Computed values

orthorhombic Rb3Al2Bi3 (Cmcm) | r2SCAN+rVV10 | band centre from the valence band top (filled shells, Bi 6p): -1.83 eV
monoclinic SrAgSbTe3 (P2_1/m) | r2SCAN+rVV10 | band centre from the valence band top (filled shells, Te 5s): -10.97 eV | electrons per atom (filled shells, Te 5p): 4.7 | band centre from the valence band top (filled shells, Te 5p): -2.38 eV
Rb2Ag2HfTe4 (C222) | r2SCAN+rVV10 | band centre from the valence band top (filled shells, Te 5s): -10.71 eV | electrons per atom (filled shells, Te 5p): 4.7 | band centre from the valence band top (filled shells, Te 5p): -2.14 eV
monoclinic K3UBr6 (P2_1/c) | r2SCAN+U | band centre from the valence band top (filled shells, Br 4p): -3.27 eV
AgPb2IBr4 (C2/m) | r2SCAN+rVV10 | band centre from the valence band top (filled shells, I 5p): -1.18 eV | electrons per atom (filled shells, Br 4p): 5.4 | band centre from the valence band top (filled shells, Br 4p): -2.28 eV
monoclinic Rb2Gd4Cu4S9 (C2/m) | r2SCAN | band centre from the valence band top (filled shells, Cu 3d): -1.80 eV | electrons per atom (filled shells, S 3p): 4.9 | band centre from the valence band top (filled shells, S 3p): -3.10 eV
rhombohedral CdIn6Br8 (R-3) | r2SCAN+rVV10 | band centre from the valence band top (filled shells, Br 4p): -2.47 eV
monoclinic K3Sr2NpS6 (C2/m) | r2SCAN+rVV10 | band centre from the valence band top (filled shells, S 3p): -1.57 eV
monoclinic Rb6GaAs3 (P2_1/m) | r2SCAN+rVV10 | band centre from the valence band top (filled shells, As 4s): -9.39 eV | electrons per atom (filled shells, As 4p): 4.5 | band centre from the valence band top (filled shells, As 4p): -1.02 eV
trigonal RbCaLaBr6 (P-31c) | r2SCAN+rVV10 | band centre from the valence band top (filled shells, Br 4p): -0.84 eV
triclinic KCmCl4 (P-1) | r2SCAN+rVV10 | band centre from the valence band top (filled shells, Cl 3p): -1.33 eV
monoclinic KTlCdBr4 (P2_1/m) | r2SCAN+rVV10 | band centre from the valence band top (filled shells, Cd 4d): -7.17 eV | electrons per atom (filled shells, Br 4p): 5.6 | band centre from the valence band top (filled shells, Br 4p): -1.23 eV
rhombohedral K2NpI6 (R-3) | r2SCAN+rVV10 | band centre from the valence band top (filled shells, I 5p): -1.17 eV
rhombohedral TlAg2RuCl6 (R-3) | r2SCAN+rVV10 | band centre from the valence band top (filled shells, Ru 4d): -2.38 eV | electrons per atom (filled shells, Cl 3p): 5.4 | band centre from the valence band top (filled shells, Cl 3p): -3.53 eV
rhombohedral NaAgPb2I6 (R3) | r2SCAN+rVV10 | band centre from the valence band top (filled shells, I 5p): -1.68 eV
orthorhombic PdIn10S10 (Pbam) | r2SCAN+rVV10 | band centre from the valence band top (filled shells, S 3p): -2.66 eV